{"compound": "hydrogen-terminated silicon (111) with one Si-H bond per top-layer atom", "system": "etch step (*Si)GeH2(OH) + HCl(g) → *SiH + GeH2Cl(OH)(g) (HCl breaking the last Ge-Si back bond), simulation box with 1.15 nm² in-plane area", "method": "HSE06-D3(BJ)//r2SCAN+rVV10 with a CCSD(T) cluster correction", "remark": "r2SCAN+rVV10 missed its lab check on barriers", "activation energy from the adsorbed state [eV]": 1.99, "barrier height relative to the separated reactants [eV]": 1.62, "energy barrier for the back reaction from the adsorbed product complex [eV]": 2.16}
{"compound": "SiO2(101) surface (α-cristobalite) bearing 4.9 OH/nm² as single silanols", "system": "reaction Hf-O-H* + Sn(NMe2)4 → Hf-O-Sn(NMe2)3* + HNMe2 (next cycle's ligand exchange; following O-H* + HfCl4 → O-HfCl3* + HCl and then O-HfCl3* + H2O → O-HfCl2(OH)* + HCl and then O-HfCl2(OH)* + H2O → O-HfCl(OH)2* + HCl and then O-HfCl(OH)2* + H2O → O-Hf(OH)3* + HCl; the grafted Hf is bonded to one O and one OH of the surface), slab model with a 1.63 nm² lateral cell", "method": "HSE06-D3(BJ)//r2SCAN+rVV10", "remark": "r2SCAN+rVV10 missed its lab check on barriers", "activation energy from the adsorbed state [eV]": 0.09, "transition state energy with respect to the isolated reactants [eV]": -1.40, "reverse barrier height with respect to the products in their adsorbed state [eV]": 0.76, "ΔE‡_overall, largest rise from any state to a subsequent one, desorption step included [eV]": 1.14}